Compound; Symmetry; System; Theory; Result
Ag₄TeS₅; I4/m, no. 87; -; r2SCAN+rVV10; "mass density 6.26 g/cc; energy relative to competing phases 32 meV/atom; atomisation energy per atom 3.12 eV per atom; N(EF) 0.42 per eV per atom"
SrTi₂O₅; Pmmn, no. 59; -; G0W0 with spin-orbit coupling; calculated E_gap 5.61 eV
Y₄C₇; P2₁/c, no. 14; hydrogen in an interstitial position; r2SCAN meta-GGA; "interstitial hydrogen binding energy 0.37 eV; excess volume of the cell with one added H atom over the pristine cell 0.9 Å3; M_tot(host cell + one H atom) − M_tot(host cell) 0.00 μ_B"
La₃NiPt(100); P2₁/m, no. 11; -; r2SCAN meta-GGA; vacuum work function 2.71 eV
Ag₂CdSiS₄; Pmn2₁, no. 31; substitutional titanium impurity at the silver site; r2SCAN, against HSE06's band edges; "photon energy ħω_max at the maximum of the defect emission band 1.17 eV; classical barrier for nonradiative carrier capture 1.18 eV"
MgTi₃N; Pm3̄m, no. 221; -; r2SCAN meta-GGA; lowest antisite pair formation energy 0.90 eV
A15 Mo3Sn; Pm-3n; -; r2SCAN+rVV10; incompressibility 236 GPa
Sr₂Mg(BO₃)₂; C2/m, no. 12; neutral vacant oxygen site, O-rich; r2SCAN meta-GGA; E_f 6.75 eV